## Al (#225)
r2SCAN results
remark: doubtful
average DOS within approximately ±0.4 eV of the Fermi level: 0.396 states/eV per atom